Simulation summary

Within r²SCAN+rVV10, the reaction Si-N + H2O → Si-OH + H-N of one molecule with one Si-N bond in non-crystalline SiCN hydrogenated to 21 at.% H (cell formula Si46N32C26H28) (minimum encountered when sampling such bonds) (remark: this method missed its lab check on reaction energies; the glass is a bond-switching model; this glass's gap and easiest reactions may be those of defects) is found to have a reaction energy (from the free gas and the empty glass, negative if favourable) of -1.79 eV.
the reaction RuO(dmpd)* → RuO* + dmpd* on Ru(0001) (dmpd: 2,4-dimethylpentadienyl) was studied in r²SCAN+rVV10//rev-vdW-DF2 (remark: this method puts whole depositions too far uphill), where its reaction energy (each species adsorbed separately) equals 0.03 eV.